Simulation summary

Task: estimate the r2SCAN+rVV10 result for Ca₂BN (#12).
Answer: volume 20 Å3/atom

Q: What does DFT-r2SCAN give for AmFr₂F₆ (#164)?
A: The volume is 22 Å3/atom.

Q: What does DFT-r2SCAN give for ZrAsP (#62)?
A: The spectral reflectance R(λ) at 450 nm is 52 %, the spectral reflectance R(λ) at 550 nm is 48 %, the spectral reflectance R(λ) at 633 nm is 48 % and the spectral reflectance R(λ) at 650 nm is 48 %.

Task: estimate the r2SCAN+U result for Fe₂LiF₆ (#136).
Answer: bulk elastic modulus 88 GPa

Task: estimate the DFT-r2SCAN result for GaZnCo (#47).
Answer: 3d orbital population per Co atom (occupied states) 8.0, EF-referenced center of mass of the occupied Co 3d partial DOS -1.61 eV, 3d orbital population per Zn atom (occupied states) 10, EF-referenced center of mass of the occupied Zn 3d partial DOS -6.96 eV, 4s orbital population per Ga atom (occupied states) 1.3 and EF-referenced center of mass of the occupied Ga 4s partial DOS -6.67 eV

Task: estimate the DFT-r2SCAN result for GaZnRh₃Ca (#187).
Answer: Ga NQCC (absolute value) 40.7 MHz and highest ν_NQR(Ga) 20.4 MHz

Q: What does DFT-HSE06 give for K₃MnCO₇P (#11)?
A: The highest Mn on-site moment magnitude within atom-centered spheres is 4.20 Bohr magnetons.

Q: What does DFT-r2SCAN give for SnNbCo₂ (#225)?
A: The bulk elastic modulus is 187 GPa.

Q: What does DFT-r2SCAN give for InNi₉La₂ (#65)?
A: The average atomic basin volume of lanthanum from Bader analysis is 19.8 Å^3, the average atomic basin volume of nickel from Bader analysis is 13.5 Å^3 and the average atomic basin volume of indium from Bader analysis is 18.0 Å^3.

Task: estimate the r2SCAN+rVV10 result for C₂₄H₂₄B₂O₆ (#2).
Answer: electron effective mass m* 5.00 m0

Q: What does DFT-HSE06 give for Ti3O5(SO3) (P1)?
A: The calculated direct gap Eg^dir is 3.67 eV and the calculated E_gap with SO coupling is 3.55 eV.

Q: What does r2SCAN+rVV10 give for AgCsSeBr₆ (#149)?
A: The average partial charge on cesium by Bader partitioning is 0.87 e, the average partial charge on silver by Bader partitioning is 0.55 e, the average partial charge on selenium by Bader partitioning is 0.90 e and the average partial charge on bromine by Bader partitioning is -0.39 e.